DFT results

## Hg2Zn3SeTe4 (space group R3m, no. 160)
DFT-PBEsol results
lowest zone-center optical phonon frequency (negative if imaginary): 20.34 cm^-1
orientation-averaged phonon thermal conductivity at 300 K: 1.475 W/(m·K)
lattice thermal conductivity perpendicular to the c axis at 300 K: 1.862 W/(m·K)
mean κ_lat of the monoisotopic crystal at T = 300 K: 1.497 W/(m·K)

## Hf3Te (space group Pm-3m, no. 221)
DFT-PBEsol results
density of states N(E) averaged over approximately E_F ± 0.2 eV: 0.981 states/eV per atom
avg. Fermi velocity v_F: 3.799 10⁵ m/s
intraband plasma frequency ω_p (isotropic average): 4.788 eV
orientationally averaged ρλ figure of merit: 10.46 10⁻¹⁶ Ω m²

## Al7As4Sb3 (space group R3m, no. 160)
SevenNet-0 (machine-learned potential) results
bulk modulus B: 56 GPa

## V3N (space group P6322, no. 182), on the lattice of W3N
HSEsol results
lowest zone-center optical phonon frequency (negative if imaginary): -111.2 cm^-1

## IrGe2 (space group Fm-3m, no. 225), on the lattice of IrSn2
HISS+SOC results
density of states N(E) averaged over approximately E_F ± 0.2 eV: 0.406 states/eV per atom
avg. Fermi velocity v_F: 7.080 10⁵ m/s

## ZrTaNb (space group P3m1, no. 156)
DFT-PBEsol results
cell volume per atom: 18.9 Å³ per atom

## ordered AlW0.5Mo0.5 (space group Fm-3m, no. 225)
OFR2 results
density of states N(E) averaged over approximately E_F ± 0.2 eV: 1.214 states/eV per atom
avg. Fermi velocity v_F: 4.430 10⁵ m/s

## Zr2TiHfO8 (space group C222, no. 21)
TPSS results
remark: doubtful: it includes the strain energy of another functional's geometry
enthalpy of formation: -3.39 eV atom⁻¹

## NiCu3Ag2 (space group P-3m1, no. 164), +2% uniaxial strain along [0001], other dimensions held
optB88-vdW results
density of states N(E) averaged over approximately E_F ± 0.2 eV: 0.485 states/eV per atom
energy relative to the unstrained structure: 3.408 meV/atom
axial stress under uniaxial loading (tensile positive): 3.568 GPa

## LaAu4Zn (space group F-43m, no. 216)
r2SCAN+D3(BJ) results
density of states N(E) averaged over approximately E_F ± 0.2 eV: 0.540 states/eV per atom

## MgAg2SnSe4 (space group P-42m, no. 111), -1.5% uniaxial strain along [001]
DFT-HSE06 results
calculated minimum direct band gap: 0.976 eV
energy relative to the unstrained structure: 0.543 meV/atom
axial stress under uniaxial loading (tensile positive): -0.412 GPa

## KLaSrF6 (space group P3, no. 143)
DFT-HSE06 results
CBM effective mass: 0.67 m₀